[HSE06//r2SCAN+rVV10] initially bare diamond(100), with symmetric dimers (2×1), after adsorbing 2.0 F per nm², removal of one surface atom as CF2(g), 1.01 nm² cell (remark: not checked against measurements; an upper bound; r2SCAN+rVV10's magnetism here may be an artefact): removal energy at the easiest site found, with any ligands taken from the surface = 8.44 eV
[PBEsol + Boltzmann transport with a constant mean free path] LuNi (space group Pnma), r2SCAN structure, axes b < c < a (remark: not checked against measurements): three-axis-averaged transverse orbital Δρ/ρ(0) at Bℓ = 100 T nm (ℓ the mean free path) = 1.0 %, three-axis-averaged transverse orbital Δρ/ρ(0) at Bℓ = 1000 T nm (ℓ the mean free path) = 32 %, orbital magnetoresistance with field parallel to current (average of three axes, B times mean free path = 100 T nm) = 0.74 %, orbital magnetoresistance with field parallel to current (average of three axes, B times mean free path = 1000 T nm) = 19 %
[r²SCAN] a-InGaZnO₄ (low density, 5.24 g/cc), Zn atom (bonded to 4 O; 3.91 Å from the defect) at interstitial H (charge -1; as H on metal; nearest metals Zn at 1.7 Å, Zn at 1.8 Å, Ga at 3.3 Å, In at 3.5 Å and In at 3.6 Å) (remark: such values missed their lab check; a learned potential made the glass; usually not the lowest form at this charge; includes a lasting rearrangement of the glass): ⁶⁷Zn quadrupolar coupling constant C_Q = -31.5 MHz, EFG asymmetry parameter η = 0.28
[ωB97M-V/SMD//B3LYP-D4] breaking of the Si–N bond by two molecules of aqueous HF in a Si(OH)₃-NHSiH₃ cluster representing silicon nitride, 3 further explicit waters, etchant at 1 mol/L, its parts already together, associative path (remark: this method missed its lab check; the change with temperature is unreliable; ωB97M-V's Si-N barriers are far below those from measured etch rates): Gibbs free energy barrier at 80 °C (largest rise from the reactants or any preceding minimum) = 43.3 kJ/mol, log₁₀(k_TST/s⁻¹) per bond (80 °C, [preassociated etchant] = 1 M) = 6.5
[detailed balance with unit sticking on rev-vdW-DF2] adsorbed C₆H₆ on Si-terminated Mo₃Si(110) (remark: this method missed its lab check on binding energies): base-10 logarithm of the desorption rate constant in s⁻¹ at 200 °C = 10.2, base-10 logarithm of the desorption rate constant in s⁻¹ at 300 °C = 11.0, base-10 logarithm of the desorption rate constant in s⁻¹ at 400 °C = 11.5
[r2SCAN+rVV10] rutile TiO₂ with 1 O replaced by N and 1 by F in a supercell of 16 formula units, lowest arrangement found, stress-free, space group Fmm2, the ideal rutile cell's axes a ≤ b (remark: not checked against measurements): lattice parameter a = 4.594 Å, lattice parameter b = 4.594 Å, cell parameter along the c axis = 2.958 Å, V/Z = 31.21 Å³, max. cell-angle deviation from 90° = 0.5 degrees
[LAK on r2SCAN geometries] amorphous indium gallium zinc oxide with an atomic ratio of In:Ga:Zn = 1:3:6, Ga atom (bonded to 5 O; 2.38 Å from the defect) at interstitial H (charge +1; as a hydroxyl; nearest metals Zn at 2.4 Å, Ga at 2.4 Å, Ga at 2.5 Å, Ga at 2.5 Å and Zn at 2.6 Å) (remark: such values missed their lab check; a learned potential made the glass; includes a lasting rearrangement of the glass; the sign means little, as η is near 1): ⁷¹Ga quadrupolar coupling constant C_Q = -16.6 MHz
[optB88-vdW//rev-vdW-DF2] CH₃Br_ads on molybdenum (111) (remark: the same calculation in rev-vdW-DF2 missed its lab check): energy of adsorption (negative = exothermic) = -0.74 eV, ΔE_f (vs. CH₄(g), HBr(g), H₂(g)) = -0.01 eV
[scalar-relativistic LDA] an isolated pair of neutral Li and Ir atoms, lowest electronic state found, head-on collision, by centre-of-mass energy (remark: not checked against measurements; lacks spin-orbit coupling, which matters here): distance of closest approach at 1 eV = 1.462 Å, distance of closest approach at 3 eV = 1.358 Å, distance of closest approach at 10 eV = 1.159 Å, distance of closest approach at 30 eV = 0.956 Å, distance of closest approach at 100 eV = 0.731 Å
[ωB97M-V/C-PCM//B3LYP-D4] Si-O bond cleavage in Si(OH)₃-OH by NH₃ in aqueous solution, 3 further explicit waters, etchant at 1 mol/L, associative path (remark: this method missed its lab check; in ωB97M-V/SMD it lies below a neighboring minimum, so is no barrier from that side): ΔG(TS2, 2 H transfers) vs. separated reactants at 25 °C = 106.2 kJ/mol, Gibbs free energy change from the isolated reactants to the third transition state (coupled Si-O cleavage and H transfer) at 25 °C = 112.1 kJ/mol
[r2SCAN+rVV10] clean (0001) surface of ruthenium, reaction [C4H9S]* + AlMe3 → Me* + [C4H9S]AlMe2* (AlMe3 = trimethylaluminium) at a full inhibitor layer of butanethiol (bound by BuSH → C4H9S* + ½ H2; 5.7 per nm²), less one molecule per cell,, 1.57 nm² cell: length of the reacting Al–S bond in the transition-state structure = 2.96 Å, length of the reacting Al–C bond in the transition-state structure = 2.47 Å, length of the reacting C–Ru bond in the transition-state structure = 3.46 Å, length of the reacting S–Ru bond in the transition-state structure = 2.38 Å
[HSE06] vanadium on Mo's site beside a vacancy of Se in free-standing monolayer 2H-MoSe2 (remark: such values missed their lab check): (+/0) charge transition level above the VBM = -0.07 eV, (+/0) charge transition level below the CBM = 2.04 eV, (+1/0) charge transition level relative to the vacuum level = -5.79 eV, (0/-) charge transition level above the VBM = 0.86 eV, (0/-) charge transition level below the CBM = 1.12 eV, (0/-1) charge transition level relative to the vacuum level = -4.87 eV
[r2SCAN ΔSCF on r2SCAN+rVV10 geometries] adsorbate-free cubic-phase TaN(100) with structural distortion, C atom (bonded to 3 H and C) of intact adsorbed acetic acid, coverage 0.65 per nm² (remark: not checked against measurements; the thin slab distorts; the surface is metastable, as it has a lower form; the slab is probably too thin, so it may be 0.4 eV off; at best metastable, as a reacted form is lower): C 1s binding energy shift with respect to C bound to 3 H and another C in gaseous AcOH (adsorbate-free surface's work function added) = -2.36 eV, initial-state component of the C 1s binding-energy shift with respect to C bonded to 3 H and another C in the free AcOH molecule (vacuum-referenced by adding the adsorbate-free surface's work function) = -0.13 eV, final-state part of ΔBE(C 1s) vs. C bonded to 3 H and C in AcOH(g) (work function Φ of the adsorbate-free surface added) = -2.23 eV
[scalar-relativistic r2SCAN] single gas-phase pair of neutral K and Cd atoms, lowest electronic state found, spin-unrestricted: ⟨S^2⟩ at 2 Å separation = 0.76, ⟨S^2⟩ at 2.2 Å separation = 0.76, ⟨S^2⟩ at 2.4 Å separation = 0.76, ⟨S^2⟩ at 2.6 Å separation = 0.76, ⟨S^2⟩ at 2.8 Å separation = 0.76, ⟨S^2⟩ at 3 Å separation = 0.76
[harmonic transition-state theory on rev-vdW-DF2] CH₃CHCH(ads) → CH₂CHCH(ads) + H(ads) on TiN(100) with mixed N/Ti termination (remark: this method missed its lab check on barriers): log10 of the forward rate coefficient in s⁻¹ at 200 °C = -0.8, log10 of the forward rate coefficient in s⁻¹ at 300 °C = 1.4, log10 of the forward rate coefficient in s⁻¹ at 400 °C = 3.0, common logarithm of the rate constant of the back reaction in s⁻¹ per site, at 300 °C and unit coverages = 9.4
[HSE06-D3(BJ)//r2SCAN+rVV10] GaN(0001), with OH on three in four of the top Ga atoms and H2O on the rest, reaction O-H* + MoO2Cl2 → O-MoO2Cl* + HCl (first ligand exchange), 1.05 nm² cell (remark: not checked against measurements; the polar slab has an unscreened field): energy of reaction from isolated reactants to isolated products, at the best site identified = -1.01 eV